DFT results

CoHS2 (#63) / PET-OMat-S (machine-learned potential) (remark: without LO-TO splitting) / maximum zone-center phonon frequency (no LO-TO splitting): 1119 cm-1